First-principles data

DFT-LDA run on (11-20) MoSiC2 surface [P63mc, No. 186], 6.2 Å film finished: electron work function = 5.0 eV